We ran r2SCAN+rVV10 on GeLi2PbS4 (I-42m) and found that its density is 4.25 g/cc, its E_compound − E_competing phases is -20 meV atom⁻¹ and its atomization energy per atom is 3.80 eV per atom. As measured, it has a density of 4.244 g/cm³ (tetragonal, 173 K, calculated from X-ray cell). When Ni4P5S3 (R3) is calculated with DFT-r2SCAN, the density is 4.82 g/cc, the E_compound − E_competing phases is 38 meV atom⁻¹, the atomization energy per atom is 4.11 eV per atom and the total DOS at the Fermi energy is 0.44 per eV per atom. When LuTc2 Laves phase is calculated with DFT-r2SCAN, the density is 11.65 g/cc, the E_compound − E_competing phases is -143 meV atom⁻¹, the atomization energy per atom is 5.90 eV per atom and the total DOS at the Fermi energy is 1.08 per eV per atom. We ran r2SCAN+rVV10 on BiCaRb (P4/nmm) and found that its density is 4.40 g/cc, its E_compound − E_competing phases is -84 meV atom⁻¹ and its atomization energy per atom is 2.75 eV per atom. When KS4Ta2 (Pmm2) is calculated with r2SCAN+rVV10, the density is 5.69 g/cc, the atomization energy per atom is 5.67 eV per atom and the total DOS at the Fermi energy is 0.31 per eV per atom. When Sc2BC2 (I4/mmm) is calculated with DFT-r2SCAN, the density is 3.50 g/cc, the E_compound − E_competing phases is -21 meV atom⁻¹, the atomization energy per atom is 6.60 eV per atom and the total DOS at the Fermi energy is 0.35 per eV per atom. We ran DFT-r2SCAN on CaF6Pb2 (P-3m1) and found that its density is 6.54 g/cc, its E_compound − E_competing phases is 19 meV atom⁻¹ and its atomization energy per atom is 4.54 eV per atom. We ran r2SCAN+rVV10 on cotunnite-type Cl2Sn (Pnma) and found that its density is 4.01 g/cc, its E_compound − E_competing phases is -232 meV atom⁻¹ and its atomization energy per atom is 3.25 eV per atom. When it is measured, the density is 3.9 g/cm³ (orthorhombic) and the cohesive energy is 217 kcal/mol, or 3.14 eV per atom (298 K). We ran DFT-r2SCAN on RhZr (Cmcm) and found that its density is 8.95 g/cc, its E_compound − E_competing phases is 21 meV atom⁻¹, its atomization energy per atom is 6.42 eV per atom and its total DOS at the Fermi energy is 0.70 per eV per atom. When Hf2TcAl (Fm-3m) is calculated with DFT-r2SCAN, the density is 11.13 g/cc, the E_compound − E_competing phases is 101 meV atom⁻¹, the atomization energy per atom is 6.09 eV per atom and the total DOS at the Fermi energy is 0.38 per eV per atom. When H2SnTa3 (P42/mmc) is calculated with DFT-r2SCAN, the density is 13.98 g/cc, the E_compound − E_competing phases is 56 meV atom⁻¹, the atomization energy per atom is 5.42 eV per atom and the total DOS at the Fermi energy is 0.28 per eV per atom. We ran r2SCAN+rVV10 on Ag2Br6Pt (P-3) and found that its density is 6.48 g/cc and its atomization energy per atom is 2.73 eV per atom. When Li2N6Nb3Ti (Pmm2) is calculated with DFT-r2SCAN, the density is 5.96 g/cc, the E_compound − E_competing phases is 19 meV atom⁻¹, the atomization energy per atom is 6.00 eV per atom and the total DOS at the Fermi energy is 0.24 per eV per atom. When BaCoH6Li (Cm) is calculated with DFT-r2SCAN, the density is 3.25 g/cc and the atomization energy per atom is 2.92 eV per atom. When ClCoTe (C2/m) is calculated with r2SCAN+rVV10, the density is 5.73 g/cc, the E_compound − E_competing phases is 123 meV atom⁻¹ and the atomization energy per atom is 3.45 eV per atom. We ran r2SCAN+rVV10 on NaAlSiO4 (Pc) (no spin) and found that its density is 2.28 g/cc and its atomization energy per atom is 5.98 eV per atom. In the lab, NaAlSiO4 (nepheline, P63) shows a density of 2.623 g/cm³ (293 K). We ran DFT-r2SCAN on Co3O6Pr (Cm) and found that its density is 5.99 g/cc and its E_compound − E_competing phases is -1 meV atom⁻¹. When YRhSn2 (Cmcm) is calculated with DFT-r2SCAN, the density is 8.20 g/cc, the E_compound − E_competing phases is 5 meV atom⁻¹, the atomization energy per atom is 4.79 eV per atom and the total DOS at the Fermi energy is 0.38 per eV per atom. When CCr2N3Ti2 (I4/mmm) is calculated with DFT-r2SCAN, the density is 5.66 g/cc, the atomization energy per atom is 5.95 eV per atom and the total DOS at the Fermi energy is 0.227 per eV per atom. When F6Pb2Sn (P21/m) is calculated with r2SCAN+rVV10, the density is 7.30 g/cc, the E_compound − E_competing phases is 24 meV atom⁻¹ and the atomization energy per atom is 4.19 eV per atom. We ran r2SCAN+rVV10 on LaAcTe (I4/mmm) and found that its density is 8.01 g/cc, its E_compound − E_competing phases is 71 meV atom⁻¹, its atomization energy per atom is 4.69 eV per atom and its total DOS at the Fermi energy is 0.93 per eV per atom. We ran r2SCAN+rVV10 on AsAuCs2Mn (P4/nmm) and found that its density is 5.30 g/cc, its E_compound − E_competing phases is 81 meV atom⁻¹, its atomization energy per atom is 2.84 eV per atom and its total DOS at the Fermi energy is 0.55 per eV per atom. When Ba3Ge3La2 (P63/mcm) is calculated with DFT-r2SCAN, the density is 5.34 g/cc, the atomization energy per atom is 3.84 eV per atom and the total DOS at the Fermi energy is 0.158 per eV per atom. We ran r2SCAN+rVV10 on F2O2W (Fmm2) and found that its density is 6.78 g/cc, its E_compound − E_competing phases is -21 meV atom⁻¹ and its atomization energy per atom is 5.82 eV per atom.